Task: estimate the PET-MAD-S 1.6 (machine-learned potential) result for rhombohedral BaP₂Ti [R-3m, No. 166].
Answer: lowest optical phonon at the zone centre (negative if imaginary) 103.9 cm⁻¹

Task: estimate the PET-OMAD-S (machine-learned potential) result for tetragonal MgPRb [P4/nmm, No. 129].
Answer: elastic constant C44 13.04 GPa, Poisson's ratio (Hill average) 0.223, longitudinal speed of sound in a polycrystal 4.178 km/s, transverse speed of sound in a polycrystal 2.494 km/s and elastic Debye temperature 276.9 K

Task: estimate the GGA-PBEsol result for In5AlP3Sb3 [Amm2] (+0.8% uniaxial strain along [010]).
Answer: density of states within about 0.4 eV of the Fermi level 0.368 states/eV per atom, energy relative to the unstrained cell 0.564 meV/atom and uniaxial stress, positive in tension 0.921 GPa

Task: estimate the r²SCAN result for orthorhombic Al₃Sb₂Se [Immm, No. 71].
Answer: formation energy -0.18 eV/atom

Q: What does HSE give for Ni2CuSn [Fm-3m] (+1.5% shear strain between [110] and [001])?
A: The computed band gap is 0.00 eV.

Task: estimate the BLYP+D3 result for tetragonal CdPbRb₂Te₄ [I-42m, No. 121].
Answer: bulk modulus 20 GPa

Q: What does r²SCAN give for monoclinic Ca₂S₆SnZr [P2₁/c, No. 14] (+1.6% equibiaxial strain in (001))?
A: The hole mass (harmonic mean over directions) is 0.601 m_e, the energy relative to the unstrained cell is 4.827 meV/atom and the mean in-plane stress, positive in tension is 2.190 GPa.

Q: What does r²SCAN give for tetragonal MnMoNi₂ [I4/mmm, No. 139] (remark: doubtful)?
A: The net magnetic moment is 0.54 μB/atom.